Computed values

Task: estimate the r2SCAN result for Li in an interstitial position (Li_i) in bixbyite In2O3 (net charge +1 e).
Answer: distance from Li to O (the 2 nearest O) 1.82 Å, stretching force constant between Li and O (the 2 nearest O) 4.6 eV/Å², distance from Li to O (the 3rd to 4th nearest O) 2.06 Å, stretching force constant between Li and O (the 3rd to 4th nearest O) 0.4 eV/Å², distance from Li to In (the nearest In) 2.54 Å and stretching force constant between Li and In (the nearest In) 3.4 eV/Å²

Q: What does r2SCAN give for Li in an interstitial position (Li_i) in wurtzite ZnO in P63mc, no. 186 (net charge +1 e)?
A: The distance from Li to O (the 3 nearest O) is 1.92 Å, the stretching force constant between Li and O (the 3 nearest O) is 2.2 eV/Å², the distance from Li to Zn (the 3 nearest Zn) is 2.40 Å, the stretching force constant between Li and Zn (the 3 nearest Zn) is 2.8 eV/Å², the distance from Li to Zn (the 4th to 6th nearest Zn) is 2.47 Å and the stretching force constant between Li and Zn (the 4th to 6th nearest Zn) is 2.3 eV/Å².

Q: What does r2SCAN give for Li in an interstitial position (Li_i) in alpha-Ga2O3 (net charge +1 e)?
A: The distance from Li to O (the 6 nearest O) is 2.02 Å, the stretching force constant between Li and O (the 6 nearest O) is 0.6 eV/Å², the distance from Li to Ga (the 2 nearest Ga) is 2.21 Å and the stretching force constant between Li and Ga (the 2 nearest Ga) is 5.9 eV/Å².

Task: estimate the PBEsol result for Li incorporated on the In sublattice (LiIn) in ZnInGaO4 (zinc indium gallium oxide) in R3m, no. 160 (ordered structure, -2 charge state).
Answer: distance from Li to O (the 3 nearest O) 2.23 Å and distance from Li to O (the 4th to 6th nearest O) 2.27 Å

Q: What does r2SCAN give for interstitial Li in α-Al2O3 in R-3c (charge +1)?
A: The distance from Li to O (the 6 nearest O) is 1.94 Å, the stretching force constant between Li and O (the 6 nearest O) is 1.3 eV/Å², the distance from Li to Al (the 2 nearest Al) is 2.14 Å and the stretching force constant between Li and Al (the 2 nearest Al) is 6.8 eV/Å².